Cu2AlGaO4 (P2/m) (1 + 1 superlattice) was studied in DFT-HSE06, where its avg. distance from Ga to its 6 NNs equals 1.979 Å and its avg. distance from Al to its 6 NNs equals 1.922 Å.